Computed values

According to r2SCAN-D4/SMD//B3LYP-D4, aqueous-phase scission of the silicon–oxygen bond in Si(OH)3-OSi(OSiH3)3 (a molecular model for SiO2) by HF (3 further explicit waters, etchant at 1 mol/L, associative path) (remark: this method missed its lab check; in ωB97M-V/SMD it lies below a neighboring minimum, so is no barrier from that side) has a free energy of the hydrogen-transfer transition state TS2 with respect to the isolated reactants at 25 °C of 14.5 kJ mol⁻¹.
At the r2SCAN-D4/SMD//B3LYP-D4 level, Ge–Si bond cleavage in GeHF2-SiH3 (a cluster model of SiGe) by OH⁻ in aqueous solution (3 further explicit waters, etchant at 1 mol/L, associative path) (remark: this method missed its lab check; no saddle was found, so a constrained structure stands in for it) shows a G(TS2) − G(separated reactants) for the Ge–Si bond-breaking step at 25 °C of 80.3 kJ mol⁻¹.
At the ωB97M-V/C-PCM//B3LYP-D4 level, the aqueous reaction Si(NHSiH3)2F-NHSiH3 + HF + CH3COOH (Si–N cleavage, silicon nitride cluster model) (3 further explicit waters, etchant at 1 mol/L, its parts already together, associative path) (remark: this method missed its lab check; in ωB97M-V/SMD it lies below a neighboring minimum, so is no barrier from that side) shows a free energy of the hydrogen-transfer transition state TS2 with respect to the isolated reactants at 25 °C of 29.9 kJ mol⁻¹.
According to ωB97M-V/SMD//B3LYP-D4, the aqueous cleavage of the Si-O bond of SiF3-OB(OH)3⁻ (a cluster model of borosilicate glass) by HF with H3O⁺ (3 further explicit waters, etchant at 1 mol/L, its parts already together, associative path) (remark: this method missed its lab check; in ωB97M-V/SMD it lies below a neighboring minimum, so is no barrier from that side) has a free energy of the hydrogen-transfer transition state TS2 with respect to the isolated reactants at 25 °C of -32.0 kJ mol⁻¹.
At the r2SCAN-D4/SMD//B3LYP-D4 level, wet-chemical scission of the organosilicate low-k model compound Si(OSiH3)2(CH3)–OSiH3 at its Si–O bond by HF combined with H3PO4 in aqueous medium (3 further explicit waters, etchant at 1 mol/L, its parts already together, associative path) (remark: this method missed its lab check; in ωB97M-V/SMD it lies below a neighboring minimum, so is no barrier from that side) shows a TS2 free energy vs. free reactants (2 H transfers, 25 °C) of 55.7 kJ mol⁻¹.